Computed values

Formula  Symmetry  Theory  Remark  Heat of formation [eV atom⁻¹]
Mg3TiCoRh3  I2_12_12_1  r2SCAN  -  -0.50
Mg2NbN3  C2/c  WC  doubtful: it includes the strain energy of another functional's geometry  -1.13
CsAuTe2Se  C2/c  TPSS  doubtful: it includes the strain energy of another functional's geometry  -0.43
Mn4Cr3Ru  Pmmm  r2SCAN  doubtful  -0.09